compound & space group & method & calculated minimum direct energy gap [eV] \\
\hline
Lu$_3$TaO$_7$ & C222$_1$ & DD-PBE0 & 5.747 \\